Calculated properties

With RPBE ΔSCF on r2SCAN+rVV10 geometries, we obtain for a surface W atom (bonded to 10 W, and to 3 C of the adsorbate; 0.1 Å above the adsorbate-free surface's top heavy atom) beside intact adsorbed benzaldehyde on bare W(110) slab (coverage = 0.88/nm2) (remark: its lab check passed, but had no case like this) a W 4f7/2 core-level binding energy relative to EF (calibrated against one experimental peak) of 31.26 eV and a W 4f7/2 chemical shift referenced to the substrate's own W 4f7/2 line of -0.13 eV.